Q: What does the study of doping limits (r2SCAN+rVV10, against HSE06's band edges) give for MoSeS (Pnma)?
A: The p-type Fermi-level pinning energy above the valence-band maximum is -1.54 eV and the n-type doping limit below the conduction band minimum is -0.97 eV.

Task: estimate the the study of doping limits (r2SCAN+rVV10, against HSE06's band edges) result for BiScO4 (I41md).
Answer: p-type Fermi-level pinning energy above the valence-band maximum 1.28 eV and n-type doping limit below the conduction band minimum -0.66 eV

Task: estimate the the study of doping limits (r2SCAN+rVV10, against HSE06's band edges) result for monoclinic Hg3SeS2 (Cc, no. 9).
Answer: p-type Fermi-level pinning energy above the valence-band maximum 0.06 eV

Task: estimate the the study of doping limits (r2SCAN, against HSE06's band edges) result for trigonal La2O2Se (P-3m1, no. 164).
Answer: p-type Fermi-level pinning energy above the valence-band maximum -0.01 eV and n-type doping limit below the conduction band minimum -0.40 eV

Task: estimate the the study of doping limits (r2SCAN+rVV10, against HSE06's band edges) result for trigonal ScSiSe3 (P-31m, no. 162).
Answer: p-type Fermi-level pinning energy above the valence-band maximum 0.64 eV, n-type doping limit below the conduction band minimum -0.30 eV and doping limit (lesser of n-type and p-type) -0.30 eV

Task: estimate the the study of doping limits (r2SCAN, against HSE06's band edges) result for cubic La3ScO6 (Ia-3, no. 206).
Answer: p-type Fermi-level pinning energy above the valence-band maximum 0.75 eV and n-type doping limit below the conduction band minimum -0.03 eV

Q: What does the study of doping limits (r2SCAN, against HSE06's band edges) give for cubic Y3InO6 (Ia-3, no. 206)?
A: The p-type Fermi-level pinning energy above the valence-band maximum is 0.79 eV and the n-type doping limit below the conduction band minimum is 0.02 eV.

Task: estimate the the study of doping limits (r2SCAN+rVV10, against HSE06's band edges) result for tetragonal BeSiP2 (I-42d, no. 122).
Answer: p-type Fermi-level pinning energy above the valence-band maximum -0.01 eV and n-type doping limit below the conduction band minimum -0.37 eV

Task: estimate the the study of doping limits (r2SCAN+rVV10, against HSE06's band edges) result for tetragonal Ga4SnSb2Te (I-4, no. 82).
Answer: p-type Fermi-level pinning energy above the valence-band maximum 0.10 eV and n-type doping limit below the conduction band minimum 0.487 eV

Task: estimate the the study of doping limits (r2SCAN+rVV10, against HSE06's band edges) result for CaB2C4 (Amm2).
Answer: p-type Fermi-level pinning energy above the valence-band maximum 0.27 eV and n-type doping limit below the conduction band minimum -1.56 eV

Q: What does the study of doping limits (r2SCAN, against HSE06's band edges) give for ZnBeGe2N4 (Pc)?
A: The p-type Fermi-level pinning energy above the valence-band maximum is 1.31 eV, the n-type doping limit below the conduction band minimum is 0.88 eV and the higher of the two doping limits, each measured into the gap from its band edge is 1.31 eV.

Task: estimate the the study of doping limits (r2SCAN+rVV10, against HSE06's band edges) result for orthorhombic Ba2La2Se5 (Cmcm, no. 63).
Answer: p-type Fermi-level pinning energy above the valence-band maximum 1.11 eV, n-type doping limit below the conduction band minimum -0.64 eV and higher of the two doping limits, each measured into the gap from its band edge 1.11 eV

Q: What does the study of doping limits (r2SCAN+rVV10, against HSE06's band edges) give for monoclinic Ba3Al2P4 (C2/c, no. 15)?
A: The p-type Fermi-level pinning energy above the valence-band maximum is -0.01 eV and the n-type doping limit below the conduction band minimum is -0.34 eV.

Q: What does the study of doping limits (r2SCAN, against HSE06's band edges) give for LiNbO3-type MgSnO3?
A: The p-type Fermi-level pinning energy above the valence-band maximum is 2.00 eV and the n-type doping limit below the conduction band minimum is -0.27 eV.

Q: What does the study of doping limits (r2SCAN+rVV10, against HSE06's band edges) give for orthorhombic Pb3TiO5 (Pmmn, no. 59)?
A: The p-type Fermi-level pinning energy above the valence-band maximum is 0.38 eV and the n-type doping limit below the conduction band minimum is 0.55 eV.

Q: What does the study of doping limits (r2SCAN, against HSE06's band edges) give for Cu2ZnSiTe4 (I-4)?
A: The p-type Fermi-level pinning energy above the valence-band maximum is -0.08 eV, the n-type doping limit below the conduction band minimum is 0.83 eV and the higher of the two doping limits, each measured into the gap from its band edge is 0.83 eV.

Task: estimate the the study of doping limits (r2SCAN, against HSE06's band edges) result for orthorhombic BaZn2O3 (Cmc2_1, no. 36).
Answer: p-type Fermi-level pinning energy above the valence-band maximum 0.43 eV and n-type doping limit below the conduction band minimum 0.27 eV

Task: estimate the the study of doping limits (r2SCAN+rVV10, against HSE06's band edges) result for tetragonal LiAlSe2 (I-42d, no. 122).
Answer: p-type Fermi-level pinning energy above the valence-band maximum 0.49 eV and n-type doping limit below the conduction band minimum 0.65 eV

Q: What does the study of doping limits (r2SCAN+rVV10, against HSE06's band edges) give for Hg2CdS3 (Cmc21)?
A: The p-type Fermi-level pinning energy above the valence-band maximum is 0.17 eV and the n-type doping limit below the conduction band minimum is -0.66 eV.

Task: estimate the the study of doping limits (r2SCAN+rVV10, against HSE06's band edges) result for orthorhombic K2P3 (Fmmm, no. 69).
Answer: p-type Fermi-level pinning energy above the valence-band maximum -0.61 eV

Q: What does the study of doping limits (r2SCAN+rVV10, against HSE06's band edges) give for Bi2TeO6 (Cmce)?
A: The p-type Fermi-level pinning energy above the valence-band maximum is 1.50 eV.

Q: What does the study of doping limits (r2SCAN, against HSE06's band edges) give for monoclinic V2WO8 (Cm, no. 8)?
A: The p-type Fermi-level pinning energy above the valence-band maximum is 2.14 eV.

Task: estimate the the study of doping limits (r2SCAN, against HSE06's band edges) result for Bi6O8S (R-3).
Answer: p-type Fermi-level pinning energy above the valence-band maximum 1.67 eV

Task: estimate the the study of doping limits (r2SCAN+rVV10, against HSE06's band edges) result for monoclinic Cu2CdSnTe2S2 (C2, no. 5).
Answer: p-type Fermi-level pinning energy above the valence-band maximum 0.10 eV, n-type doping limit below the conduction band minimum 0.31 eV and higher of the two doping limits, each measured into the gap from its band edge 0.31 eV

Q: What does the study of doping limits (r2SCAN+rVV10, against HSE06's band edges) give for AlSiCN (Pmn21)?
A: The p-type Fermi-level pinning energy above the valence-band maximum is 0.62 eV and the n-type doping limit below the conduction band minimum is 0.41 eV.

Q: What does the study of doping limits (r2SCAN, against HSE06's band edges) give for monoclinic SnIrSe (P2_1, no. 4)?
A: The p-type Fermi-level pinning energy above the valence-band maximum is 0.00 eV and the n-type doping limit below the conduction band minimum is -0.09 eV.

Q: What does the study of doping limits (r2SCAN, against HSE06's band edges) give for tetragonal ordered Mg0.5Hg0.5Te (I-42d, no. 122)?
A: The p-type Fermi-level pinning energy above the valence-band maximum is 0.13 eV, the n-type doping limit below the conduction band minimum is 0.04 eV and the higher of the two doping limits, each measured into the gap from its band edge is 0.13 eV.

Q: What does the study of doping limits (r2SCAN+rVV10, against HSE06's band edges) give for tetragonal ordered Cd0.5Zn0.5Te (P-4m2, no. 115)?
A: The p-type Fermi-level pinning energy above the valence-band maximum is -0.44 eV and the n-type doping limit below the conduction band minimum is 0.09 eV.

Task: estimate the the study of doping limits (r2SCAN, against HSE06's band edges) result for post-perovskite MgGeO3.
Answer: p-type Fermi-level pinning energy above the valence-band maximum 1.27 eV and n-type doping limit below the conduction band minimum 1.12 eV

Task: estimate the the study of doping limits (r2SCAN, against HSE06's band edges) result for rock-salt CdS (Fm-3m).
Answer: p-type Fermi-level pinning energy above the valence-band maximum 0.16 eV and n-type doping limit below the conduction band minimum -0.838 eV

Task: estimate the the study of doping limits (r2SCAN+rVV10, against HSE06's band edges) result for Mg4ZnSe5 (Cmc21).
Answer: p-type Fermi-level pinning energy above the valence-band maximum 0.16 eV and n-type doping limit below the conduction band minimum 0.06 eV

Task: estimate the the study of doping limits (r2SCAN+rVV10, against HSE06's band edges) result for cubic Sc2GeSe4 (Fd-3m, no. 227).
Answer: p-type Fermi-level pinning energy above the valence-band maximum -0.35 eV